Relaxed structures from a DFT study of N on As's site next to a vacancy of As in GaAs (F-43m)

They can include metastable forms and reference structures, such as a clean host or a free molecule. Learned potentials proposed many of the starting structures, and made any amorphous part.

A periodic cell (As106Ga108N, charge -1), relaxed in HSE06:
215
Lattice="0 0 -17.0037 17.0042 0 0 0 -17.0043 0" pbc="T T T"
Ga 8.472 -14.193 -16.995
Ga 14.159 -14.182 -16.999
Ga 16.99 -11.356 -16.996
Ga 5.657 -11.341 -17.001
Ga 11.328 -11.323 -17.001
Ga 2.801 -8.553 -16.964
Ga 14.197 -8.463 -17.001
Ga 11.318 -0.028 -16.997
Ga 5.515 -0.124 -16.743
As 6.768 -4.241 -15.837
As 1.679 -4.101 -15.77
As 1.499 -15.658 -15.584
As 12.744 -15.61 -15.584
As 4.25 -12.76 -15.577
As 9.907 -12.761 -15.584
As 15.6 -12.794 -15.575
As 1.391 -9.96 -15.559
As 7.078 -9.923 -15.589
As 12.758 -9.891 -15.589
As 4.224 -7.083 -15.636
As 9.86 -7.041 -15.604
As 15.649 -7.028 -15.606
As 12.751 -4.245 -15.593
As 9.877 -1.44 -15.591
As 15.613 -1.42 -15.595
N 4.321 -1.322 -15.602
As 7.044 -15.596 -15.546
Ga 5.45 -2.604 -14.473
Ga 3.092 -0.213 -14.426
Ga 8.314 -5.592 -14.308
Ga 0.127 -2.844 -14.272
Ga 8.494 -17.001 -14.16
Ga 0.052 -14.225 -14.167
Ga 11.335 -14.177 -14.17
Ga 2.836 -11.351 -14.156
Ga 8.501 -11.328 -14.167
Ga 14.179 -11.337 -14.175
Ga 0.004 -8.485 -14.172
Ga 5.651 -8.482 -14.208
Ga 11.312 -8.46 -14.182
Ga 2.832 -5.625 -14.235
Ga 14.197 -5.648 -14.186
Ga 11.316 -2.835 -14.181
Ga 14.178 -0.023 -14.173
Ga 5.676 -14.15 -14.135
As 4.254 -4.155 -12.872
As 1.53 -1.414 -12.862
As 7 -1.435 -12.863
As 4.256 -15.658 -12.832
As 15.598 -15.607 -12.757
As 12.755 -12.753 -12.757
As 4.248 -9.903 -12.763
As 9.917 -9.897 -12.757
As 15.587 -9.907 -12.755
As 1.431 -7.05 -12.784
As 7.054 -7.057 -12.79
As 12.755 -7.058 -12.769
As 9.837 -4.258 -12.832
As 15.648 -4.223 -12.809
As 12.746 -1.43 -12.754
As 9.919 -15.59 -12.746
As 1.422 -12.771 -12.742
As 7.091 -12.731 -12.729
Ga 2.841 -14.233 -11.375
Ga 2.838 -8.469 -11.354
Ga 8.489 -8.466 -11.355
Ga 0.011 -5.652 -11.353
Ga 5.651 -5.594 -11.406
Ga 11.302 -5.644 -11.373
Ga 2.842 -2.844 -11.366
Ga 8.439 -2.836 -11.405
Ga 14.198 -2.837 -11.356
Ga 0.068 -0.023 -11.399
Ga 5.669 -0.016 -11.367
Ga 8.5 -14.175 -11.326
Ga 14.179 -14.176 -11.342
Ga 0.004 -11.329 -11.337
Ga 5.662 -11.314 -11.328
Ga 11.335 -11.327 -11.342
Ga 14.165 -8.486 -11.34
Ga 11.331 -0.01 -11.331
As 4.257 -7.036 -9.951
As 1.432 -15.618 -9.918
As 7.081 -15.613 -9.926
As 12.756 -15.594 -9.921
As 4.251 -12.784 -9.947
As 15.591 -12.753 -9.921
As 9.92 -12.749 -9.919
As 1.424 -9.896 -9.929
As 7.08 -9.884 -9.917
As 12.753 -9.91 -9.922
As 9.91 -7.06 -9.923
As 15.591 -7.066 -9.926
As 1.428 -4.244 -9.923
As 7.067 -4.236 -9.928
As 12.746 -4.244 -9.924
As 4.252 -1.426 -9.93
As 9.88 -1.435 -9.948
As 15.632 -1.425 -9.945
Ga 0.007 -14.184 -8.512
Ga 5.662 -14.198 -8.508
Ga 11.336 -14.174 -8.5
Ga 2.84 -11.338 -8.528
Ga 8.498 -11.323 -8.509
Ga 14.172 -11.331 -8.503
Ga 0.006 -8.479 -8.497
Ga 5.664 -8.455 -8.497
Ga 11.336 -8.485 -8.509
Ga 14.192 -5.65 -8.481
Ga 2.85 -5.649 -8.491
Ga 8.489 -5.648 -8.492
Ga 0.019 -2.839 -8.484
Ga 5.65 -2.836 -8.486
Ga 11.297 -2.838 -8.487
Ga 2.845 -0.032 -8.482
Ga 8.489 -0.025 -8.491
Ga 14.186 -0.015 -8.518
As 4.251 -15.607 -7.063
As 9.918 -15.604 -7.086
As 15.591 -15.599 -7.087
As 7.087 -12.77 -7.105
As 12.754 -12.752 -7.085
As 1.419 -12.747 -7.102
As 4.259 -9.923 -7.095
As 9.921 -9.908 -7.091
As 15.587 -9.904 -7.088
As 1.437 -7.073 -7.069
As 12.748 -7.064 -7.081
As 7.073 -7.044 -7.053
As 7.064 -1.428 -7.052
As 12.761 -1.432 -7.083
As 15.651 -4.267 -7.026
As 4.253 -4.247 -7.045
As 9.851 -4.223 -7.022
As 1.437 -1.446 -7.042
Ga 2.832 -14.162 -5.675
Ga 8.503 -14.177 -5.669
Ga 14.166 -14.182 -5.668
Ga 5.669 -11.368 -5.675
Ga 11.34 -11.325 -5.668
Ga 17.001 -11.334 -5.675
Ga 2.84 -8.508 -5.657
Ga 8.501 -8.491 -5.672
Ga 14.178 -8.477 -5.665
Ga 11.317 -5.652 -5.659
Ga 0.004 -0.011 -5.659
Ga 11.32 -0.026 -5.654
Ga 5.676 -5.63 -5.578
Ga 2.842 -2.861 -5.574
Ga 14.202 -2.839 -5.646
Ga 5.658 -0.024 -5.614
Ga 0.123 -5.648 -5.547
Ga 8.37 -2.854 -5.529
As 1.388 -15.544 -4.265
As 9.937 -12.768 -4.254
As 15.567 -12.738 -4.256
As 7.112 -9.968 -4.28
As 1.421 -9.931 -4.251
As 7.081 -15.582 -4.237
As 12.761 -15.615 -4.246
As 4.256 -12.783 -4.228
As 12.745 -9.891 -4.248
As 4.278 -7.123 -4.231
As 9.885 -7.053 -4.242
As 15.609 -7.073 -4.234
As 12.753 -4.244 -4.24
As 15.649 -1.452 -4.211
As 4.219 -1.406 -4.162
As 9.876 -1.42 -4.21
As 1.641 -4.343 -4.027
As 6.852 -4.146 -4.005
Ga 5.707 -8.561 -2.87
Ga 8.459 -16.993 -2.786
Ga 2.776 -16.947 -2.833
Ga 5.662 -14.216 -2.777
Ga 11.349 -14.184 -2.828
Ga 16.983 -14.149 -2.834
Ga 8.517 -11.359 -2.834
Ga 2.841 -11.345 -2.827
Ga 14.162 -11.312 -2.83
Ga 0.028 -8.493 -2.829
Ga 11.317 -8.473 -2.831
Ga 14.19 -5.651 -2.818
Ga 8.417 -5.64 -2.842
Ga 0.128 -2.858 -2.78
Ga 11.318 -2.84 -2.817
Ga 14.194 -0.028 -2.828
Ga 3.263 -5.738 -2.439
Ga 5.237 -2.714 -2.292
As 9.917 -15.587 -1.401
As 15.584 -15.583 -1.416
As 1.411 -12.754 -1.414
As 7.082 -12.758 -1.409
As 12.752 -12.745 -1.41
As 4.25 -9.925 -1.416
As 9.906 -9.908 -1.417
As 15.597 -9.908 -1.409
As 1.464 -7.102 -1.399
As 7.043 -7.104 -1.441
As 12.751 -7.066 -1.412
As 9.878 -4.249 -1.419
As 15.627 -4.24 -1.408
As 12.754 -1.427 -1.412
As 4.248 -15.65 -1.339
As 1.492 -1.382 -1.344
As 7.02 -1.344 -1.302
Ga 5.235 -5.698 -0.455
Ga 3.413 -2.488 -0.096
Ga 0.015 -16.988 -0.003
Ga 2.831 -14.176 -0.001
Ga 8.468 -8.489 -0.008
Ga 0.125 -5.597 -0.008
Ga 11.313 -5.648 -0.008
Ga 8.423 -2.856 -0.005
Ga 14.189 -2.836 0

A periodic cell (As106Ga108N, charge +1), relaxed in HSE06:
215
Lattice="0 0 -17.0037 17.0042 0 0 0 -17.0043 0" pbc="T T T"
Ga 2.866 -14.141 -16.975
Ga 5.678 -11.329 -17.001
Ga 2.846 -8.516 -16.983
Ga 8.484 -8.468 -16.991
Ga 3.353 -3.348 -16.983
Ga 8.5 -2.827 -16.994
Ga 14.194 -2.787 -16.991
As 15.771 -1.349 -15.789
As 1.423 -15.615 -15.666
As 4.272 -7.035 -15.653
As 1.491 -4.271 -15.681
As 7.033 -4.263 -15.656
As 4.269 -1.482 -15.678
As 7.078 -15.595 -15.588
As 12.769 -15.596 -15.603
As 9.921 -12.762 -15.591
As 15.596 -12.752 -15.596
As 4.268 -12.725 -15.567
As 1.421 -9.923 -15.58
As 7.094 -9.912 -15.585
As 12.757 -9.918 -15.591
As 9.93 -7.07 -15.591
As 15.595 -7.083 -15.587
As 12.775 -4.229 -15.594
As 9.922 -1.418 -15.585
Ga 0.049 -2.779 -14.267
Ga 14.269 -0.011 -14.271
Ga 0.009 -14.198 -14.209
Ga 5.668 -14.174 -14.17
Ga 11.346 -14.181 -14.173
Ga 2.842 -11.325 -14.154
Ga 8.508 -11.342 -14.166
Ga 14.176 -11.339 -14.173
Ga 0.006 -8.506 -14.169
Ga 5.684 -8.47 -14.195
Ga 11.342 -8.498 -14.17
Ga 2.861 -5.694 -14.172
Ga 8.475 -5.671 -14.201
Ga 14.184 -5.652 -14.176
Ga 5.69 -2.853 -14.174
Ga 11.347 -2.829 -14.17
Ga 2.803 -0.035 -14.237
Ga 8.503 -0.002 -14.174
As 4.243 -15.626 -12.798
As 9.92 -15.592 -12.754
As 15.604 -15.597 -12.775
As 1.423 -12.772 -12.771
As 12.756 -12.756 -12.757
As 4.26 -9.89 -12.759
As 9.923 -9.917 -12.753
As 15.592 -9.919 -12.753
As 1.423 -7.083 -12.758
As 12.763 -7.073 -12.76
As 4.256 -4.253 -12.758
As 9.903 -4.247 -12.775
As 15.639 -4.22 -12.817
As 1.432 -1.426 -12.769
As 7.082 -1.419 -12.759
As 12.807 -1.404 -12.807
As 7.084 -12.759 -12.748
As 7.086 -7.075 -12.749
Ga 2.838 -14.193 -11.352
Ga 0.013 -5.643 -11.357
Ga 14.194 -2.829 -11.368
Ga 11.356 -0.008 -11.356
Ga 8.499 -14.179 -11.327
Ga 14.176 -14.181 -11.349
Ga 0.008 -11.346 -11.342
Ga 5.666 -11.336 -11.332
Ga 11.338 -11.339 -11.336
Ga 2.844 -8.492 -11.324
Ga 8.503 -8.503 -11.332
Ga 14.175 -8.495 -11.337
Ga 5.67 -5.663 -11.324
Ga 11.333 -5.663 -11.345
Ga 2.843 -2.836 -11.336
Ga 8.498 -2.838 -11.334
Ga 0.01 -0.004 -11.345
Ga 5.655 -0.009 -11.343
As 1.423 -15.596 -9.917
As 7.068 -15.6 -9.914
As 12.754 -15.591 -9.925
As 4.247 -12.769 -9.909
As 9.915 -12.754 -9.918
As 15.59 -12.759 -9.926
As 1.424 -9.92 -9.915
As 7.08 -9.917 -9.912
As 12.754 -9.914 -9.923
As 4.249 -7.069 -9.899
As 9.918 -7.077 -9.917
As 15.599 -7.063 -9.933
As 1.422 -4.243 -9.916
As 7.078 -4.241 -9.903
As 12.762 -4.239 -9.928
As 4.248 -1.42 -9.912
As 9.907 -1.412 -9.918
As 15.596 -1.42 -9.923
Ga 0.004 -14.17 -8.503
Ga 5.653 -14.202 -8.47
Ga 11.328 -14.177 -8.504
Ga 2.835 -11.336 -8.478
Ga 8.495 -11.343 -8.497
Ga 14.169 -11.338 -8.51
Ga 0.004 -8.485 -8.506
Ga 5.663 -8.5 -8.489
Ga 11.335 -8.501 -8.503
Ga 8.497 -5.664 -8.494
Ga 14.184 -5.66 -8.498
Ga 2.841 -5.64 -8.478
Ga 0.008 -2.829 -8.495
Ga 5.655 -2.832 -8.475
Ga 11.316 -2.838 -8.499
Ga 2.832 -0.007 -8.487
Ga 8.463 -0.012 -8.469
Ga 14.173 -0.002 -8.508
As 9.902 -15.593 -7.081
As 15.581 -15.582 -7.086
As 1.419 -12.768 -7.065
As 7.072 -12.762 -7.077
As 12.743 -12.751 -7.092
As 9.914 -9.918 -7.085
As 15.587 -9.906 -7.098
As 1.429 -7.068 -7.066
As 7.079 -7.08 -7.075
As 12.752 -7.073 -7.089
As 15.618 -4.25 -7.055
As 9.88 -4.237 -7.054
As 1.416 -1.419 -7.065
As 12.741 -1.413 -7.091
As 4.237 -15.633 -7.023
As 4.243 -9.893 -7.05
As 4.24 -4.227 -7.036
As 7.013 -1.41 -7.01
Ga 0.019 -16.972 -5.672
Ga 8.476 -14.189 -5.655
Ga 14.163 -14.159 -5.671
Ga 0.002 -11.319 -5.681
Ga 5.658 -11.342 -5.66
Ga 11.325 -11.342 -5.666
Ga 8.497 -8.504 -5.666
Ga 14.165 -8.501 -5.674
Ga 11.324 -5.664 -5.673
Ga 14.148 -2.846 -5.686
Ga 11.32 -0.003 -5.664
Ga 2.826 -14.197 -5.627
Ga 2.837 -8.453 -5.61
Ga 0.032 -5.673 -5.614
Ga 5.675 -5.664 -5.648
Ga 2.834 -2.789 -5.604
Ga 8.436 -2.831 -5.61
Ga 5.558 -0.066 -5.496
As 12.742 -15.583 -4.258
As 15.57 -12.714 -4.271
As 7.081 -9.926 -4.251
As 12.74 -9.909 -4.252
As 9.909 -7.077 -4.253
As 15.557 -1.372 -4.273
As 1.399 -15.607 -4.19
As 7.052 -15.609 -4.219
As 4.241 -12.757 -4.238
As 9.902 -12.762 -4.246
As 1.428 -9.916 -4.246
As 15.592 -7.088 -4.241
As 4.261 -7.008 -4.168
As 6.992 -4.241 -4.159
As 12.745 -4.249 -4.25
As 9.905 -1.425 -4.242
As 1.532 -4.261 -4.134
As 4.053 -1.455 -3.951
Ga 16.797 -3.013 -3.031
Ga 16.971 -14.133 -2.866
Ga 14.153 -16.971 -2.812
Ga 5.619 -14.203 -2.818
Ga 11.317 -14.182 -2.829
Ga 2.832 -11.339 -2.817
Ga 8.483 -11.35 -2.826
Ga 14.17 -11.311 -2.833
Ga 0.048 -8.472 -2.839
Ga 5.672 -8.508 -2.839
Ga 11.319 -8.498 -2.835
Ga 8.495 -5.658 -2.841
Ga 14.152 -5.682 -2.846
Ga 11.328 -2.834 -2.828
Ga 8.45 -0.055 -2.825
Ga 3.083 -5.498 -2.566
Ga 5.434 -3.049 -2.599
Ga 2.437 -0.071 -2.46
As 4.182 -15.623 -1.396
As 9.887 -15.619 -1.421
As 15.623 -15.587 -1.439
As 1.417 -12.762 -1.416
As 7.06 -12.776 -1.412
As 12.756 -12.756 -1.423
As 4.257 -9.918 -1.413
As 9.892 -9.907 -1.413
As 15.616 -9.892 -1.42
As 7.052 -7.05 -1.436
As 12.749 -7.087 -1.411
As 1.511 -7.047 -1.416
N 4.312 -4.326 -1.378
As 15.579 -4.272 -1.379
As 9.912 -4.247 -1.414
As 7.011 -1.506 -1.412
As 12.752 -1.415 -1.421
Ga 0.343 -0.049 -0.399
Ga 5.549 -5.546 -0.197
Ga 5.682 -16.999 -0.03
Ga 8.497 -14.18 -0.001
Ga 14.19 -14.178 -0.005
Ga 0.013 -11.335 -0.008
Ga 11.331 -11.334 -0.004
Ga 14.179 -8.503 -0.002
Ga 0.034 -5.721 -0.016
Ga 11.347 -5.647 -0.003
Ga 11.332 -0.001 -0.004

A periodic cell (As106Ga108N, charge +3), relaxed in HSE06:
215
Lattice="0 0 -17.0037 17.0042 0 0 0 -17.0043 0" pbc="T T T"
Ga 11.312 -16.998 -16.993
Ga 14.12 -14.119 -16.986
Ga 11.316 -11.315 -16.998
Ga 16.998 -11.312 -16.993
Ga 2.846 -8.514 -16.986
Ga 8.478 -8.478 -16.989
Ga 3.386 -3.386 -16.962
Ga 8.514 -2.846 -16.986
Ga 16.678 -16.677 -16.71
As 4.269 -7.036 -15.653
As 1.486 -4.268 -15.684
As 7.036 -4.268 -15.653
As 4.268 -1.486 -15.684
As 1.455 -15.562 -15.569
As 7.089 -15.593 -15.585
As 12.742 -15.585 -15.586
As 9.914 -12.753 -15.587
As 4.257 -12.75 -15.582
As 15.585 -12.742 -15.586
As 1.422 -9.918 -15.578
As 7.084 -9.918 -15.587
As 12.753 -9.914 -15.587
As 9.919 -7.084 -15.587
As 15.594 -7.089 -15.585
As 12.75 -4.257 -15.582
As 15.562 -1.455 -15.569
As 9.918 -1.422 -15.578
Ga 5.669 -14.179 -14.172
Ga 11.327 -14.163 -14.159
Ga 2.842 -11.328 -14.164
Ga 8.501 -11.337 -14.164
Ga 14.163 -11.327 -14.159
Ga 0.004 -8.507 -14.164
Ga 5.682 -8.473 -14.197
Ga 11.337 -8.5 -14.164
Ga 2.86 -5.697 -14.168
Ga 8.473 -5.682 -14.197
Ga 14.18 -5.668 -14.172
Ga 5.697 -2.86 -14.169
Ga 0.078 -2.823 -14.191
Ga 11.328 -2.842 -14.164
Ga 2.823 -0.078 -14.191
Ga 8.507 -0.004 -14.164
Ga 14.135 -16.991 -14.134
Ga 16.991 -14.134 -14.134
As 4.246 -15.627 -12.794
As 7.079 -12.76 -12.755
As 12.751 -12.75 -12.75
As 4.26 -9.897 -12.771
As 9.919 -9.919 -12.752
As 1.422 -7.085 -12.76
As 7.084 -7.084 -12.753
As 12.76 -7.079 -12.755
As 4.257 -4.257 -12.761
As 9.897 -4.26 -12.771
As 15.627 -4.246 -12.794
As 7.085 -1.421 -12.76
As 9.915 -15.589 -12.748
As 15.586 -15.586 -12.746
As 1.43 -12.741 -12.739
As 15.589 -9.915 -12.748
As 1.43 -1.429 -12.734
As 12.741 -1.43 -12.739
Ga 17.001 -17.001 -11.326
Ga 2.841 -14.189 -11.348
Ga 8.498 -14.171 -11.33
Ga 14.162 -14.162 -11.328
Ga 0 -11.326 -11.323
Ga 5.67 -11.331 -11.341
Ga 11.334 -11.334 -11.331
Ga 2.846 -8.497 -11.338
Ga 8.505 -8.504 -11.333
Ga 14.172 -8.497 -11.33
Ga 0.012 -5.666 -11.343
Ga 5.673 -5.673 -11.331
Ga 11.331 -5.669 -11.341
Ga 2.854 -2.853 -11.324
Ga 8.497 -2.846 -11.338
Ga 14.189 -2.841 -11.348
Ga 5.666 -0.011 -11.343
Ga 11.326 0 -11.323
As 1.423 -15.59 -9.919
As 7.075 -15.597 -9.922
As 12.75 -15.587 -9.917
As 4.252 -12.76 -9.92
As 9.917 -12.754 -9.919
As 15.587 -12.75 -9.917
As 1.425 -9.905 -9.916
As 7.083 -9.919 -9.918
As 12.754 -9.916 -9.919
As 4.254 -7.082 -9.915
As 9.92 -7.082 -9.918
As 15.597 -7.075 -9.922
As 1.424 -4.257 -9.918
As 7.082 -4.254 -9.915
As 12.76 -4.251 -9.919
As 4.257 -1.424 -9.918
As 9.905 -1.425 -9.916
As 15.59 -1.423 -9.919
Ga 0.003 -14.166 -8.51
Ga 5.67 -14.183 -8.493
Ga 11.332 -14.169 -8.501
Ga 2.847 -11.316 -8.498
Ga 8.503 -11.338 -8.503
Ga 14.169 -11.332 -8.501
Ga 0.005 -8.491 -8.497
Ga 5.671 -8.501 -8.499
Ga 11.338 -8.502 -8.503
Ga 2.846 -5.663 -8.497
Ga 8.501 -5.671 -8.499
Ga 14.184 -5.67 -8.493
Ga 0 -2.847 -8.511
Ga 5.663 -2.846 -8.497
Ga 11.317 -2.846 -8.498
Ga 2.848 0 -8.511
Ga 8.492 -0.004 -8.497
Ga 14.167 -0.003 -8.51
As 4.255 -15.62 -7.055
As 9.911 -15.589 -7.088
As 15.583 -15.583 -7.09
As 7.081 -12.756 -7.086
As 12.752 -12.752 -7.086
As 1.414 -12.739 -7.096
As 4.249 -9.887 -7.057
As 9.921 -9.921 -7.087
As 15.589 -9.911 -7.088
As 1.436 -7.075 -7.073
As 7.086 -7.086 -7.083
As 12.757 -7.081 -7.086
As 4.254 -4.254 -7.065
As 15.62 -4.254 -7.055
As 9.888 -4.249 -7.057
As 1.424 -1.424 -7.105
As 7.076 -1.436 -7.073
As 12.739 -1.414 -7.096
Ga 8.5 -14.171 -5.671
Ga 14.166 -14.166 -5.671
Ga 2.852 -14.138 -5.7
Ga 0.004 -11.32 -5.673
Ga 5.674 -11.329 -5.677
Ga 11.337 -11.336 -5.668
Ga 8.506 -8.506 -5.674
Ga 14.171 -8.499 -5.671
Ga 5.681 -5.68 -5.656
Ga 11.329 -5.673 -5.677
Ga 14.138 -2.852 -5.699
Ga 2.822 -2.821 -5.683
Ga 0.011 -0.011 -5.72
Ga 11.32 -0.004 -5.673
Ga 2.843 -8.455 -5.616
Ga 0.04 -5.686 -5.63
Ga 8.455 -2.842 -5.616
Ga 5.686 -0.04 -5.63
As 1.378 -15.559 -4.276
As 12.74 -15.584 -4.259
As 9.914 -12.754 -4.252
As 4.255 -12.746 -4.252
As 15.584 -12.74 -4.259
As 1.428 -9.91 -4.25
As 7.09 -9.922 -4.258
As 12.754 -9.913 -4.252
As 9.923 -7.09 -4.258
As 12.747 -4.255 -4.252
As 9.911 -1.428 -4.25
As 15.56 -1.378 -4.276
As 7.083 -15.597 -4.24
As 15.598 -7.083 -4.24
As 4.268 -7.014 -4.171
As 1.556 -4.269 -4.15
As 7.014 -4.267 -4.171
As 4.269 -1.555 -4.15
Ga 3.131 -16.718 -3.122
Ga 16.718 -3.131 -3.122
Ga 11.313 -14.18 -2.833
Ga 0.011 -14.107 -2.826
Ga 5.699 -14.137 -2.844
Ga 2.854 -11.315 -2.839
Ga 8.506 -11.329 -2.836
Ga 14.18 -11.312 -2.833
Ga 0.05 -8.468 -2.84
Ga 5.682 -8.511 -2.844
Ga 11.33 -8.506 -2.836
Ga 8.511 -5.681 -2.844
Ga 14.137 -5.699 -2.844
Ga 11.315 -2.853 -2.839
Ga 8.468 -0.05 -2.84
Ga 14.107 -0.011 -2.826
Ga 3.1 -5.512 -2.566
Ga 5.512 -3.1 -2.566
As 15.538 -15.537 -1.469
As 4.286 -15.565 -1.369
As 9.887 -15.615 -1.422
As 1.42 -12.714 -1.417
As 7.096 -12.744 -1.408
As 12.728 -12.728 -1.431
As 4.262 -9.913 -1.414
As 9.896 -9.895 -1.414
As 15.616 -9.887 -1.422
As 7.061 -7.061 -1.44
As 12.744 -7.096 -1.407
As 1.514 -7.042 -1.419
N 4.332 -4.331 -1.381
As 9.914 -4.262 -1.414
As 15.565 -4.286 -1.369
As 7.043 -1.514 -1.419
As 12.715 -1.419 -1.417
Ga 5.57 -5.569 -0.188
Ga 8.505 -14.175 0
Ga 2.828 -14.115 -0.014
Ga 5.671 -11.332 0
Ga 14.175 -8.505 0
Ga 0.034 -5.734 -0.011
Ga 11.332 -5.671 0
Ga 14.115 -2.827 -0.014
Ga 5.735 -0.033 -0.011
